IrCuB [Fdd2], (100) surface, 8.6 Å film; DFT (PBEsol); work function Φ 5.10 eV
Ge2BiSb3Te8 [Cm], neutral Sb_{i} center, 42-atom host supercell, chemical potentials taken from the elemental phases; DFT (r2SCAN) (remark: doubtful: it includes the strain energy of another functional's geometry); E_f 2.52 eV
Ni3Cu2 [R-3m]; DFT (r2SCAN); magnetic moment 0.38 Bohr magnetons per atom
CeCoGe3 (100) [I4mm], slab thickness = 4.3 Å; DFT (r2SCAN); electronic DOS in a window of about ±0.2 eV centered on the Fermi energy 1.162 states/eV per atom